r2SCAN gives La6Ir3Au [P2_1/m] a mean Bader charge (La) of 1.29 e, a mean Bader charge (Ir) of -2.06 e and a mean Bader charge (Au) of -1.57 e.
r2SCAN+U predicts that Ta3Mo(PO4)6 [R3] has a mean Bader charge (Ta) of 3.18 e, a mean Bader charge (Mo) of 2.18 e, a mean Bader charge (P) of 3.92 e and a mean Bader charge (O) of -1.47 e.
r2SCAN predicts that YCuGeSe3 [Cmcm] has a mean Bader charge (Y) of 1.91 e, a mean Bader charge (Cu) of 0.26 e, a mean Bader charge (Ge) of 0.73 e and a mean Bader charge (Se) of -0.97 e.
r2SCAN predicts that Ti4PTe5 [C2/m] has a mean Bader charge (Ti) of 1.46 e, a mean Bader charge (P) of -1.87 e and a mean Bader charge (Te) of -0.79 e.